Simulation summary

| Compound | Symmetry | Case | Functional | Average nearest-neighbor distance [Å] | Mean distance between the cadmium site and the 4 closest atoms [Å] |
|---|---|---|---|---|---|
| ordered Mg0.2Cd0.8S0.2Se0.8 | R3m | on the lattice of MgZn4SSe4 | DFT-r2SCAN | 2.433 | 2.469 |